Formula & Space group & System & Theory & Remark & WF [eV] & experiment \\
\hline
Ni & Fm-3m & (401) surface, unreconstructed, vicinal to (100) & RPBE on rescaled PBEsol geometries & not checked against measurements & 4.46 & Ni (Fm-3m): work function = 5.2 eV (typical value) \\
cubic NiSi$_2$ (nickel disilicide) & Fm-3m, cubic & (100) surface plane, fluorite structure, 16.2 Å slab, stepped cleavage, lateral cell 5.38 Å by 5.38 Å & r2SCAN & - & 4.79 & NiSi2 (Fm-3m): work function = 5.03 eV \\